{"compound": "SnSiO4", "space_group": "Cmmm", "system": "-0.75% biaxial strain in the (001) plane", "method": "HSE06", "computed bandgap energy [eV]": 3.82}
{"compound": "MgCdHF3", "space_group": "Cmcm", "system": "pressurized to 6 GPa", "method": "PBEsol", "mean atomic volume [Å3/atom]": 11.6}
{"compound": "CaMnSSe", "space_group": "R3m", "method": "PET-OMat-S (machine-learned potential)", "remark": "not the ground state", "bulk modulus [GPa]": 61}
{"compound": "TlAlPAs", "space_group": "P3m1", "method": "LDA", "mean atomic volume [Å3/atom]": 24.1}
{"compound": "aluminum nitride", "system": "freestanding sheet", "method": "PET-OMAD-S (machine-learned potential)", "remark": "without LO-TO splitting", "maximum zone-center phonon frequency (no LO-TO splitting) [cm^-1]": 867}
{"compound": "TaNbAsP", "space_group": "Imm2", "system": "-2.4% biaxial strain in the (100) plane, other dimensions held", "method": "PET-MAD-S 1.6 (machine-learned potential)", "ΔE vs. the undeformed cell [meV per atom]": 24.22, "average in-plane stress (σ_xx + σ_yy)/2 (tensile > 0) [GPa]": -10.12}
{"compound": "W2S3Se", "space_group": "P3m1", "method": "HSE06@PBE", "computed min. direct gap [eV]": 2.021}
{"compound": "SnSi4Ge11", "space_group": "Pm", "system": "+2% (010) biaxial strain, out-of-plane dimension fixed", "method": "GFN1-xTB (tight binding)", "ΔE vs. the undeformed cell [meV per atom]": 9.537, "average in-plane stress (σ_xx + σ_yy)/2 (tensile > 0) [GPa]": 2.993}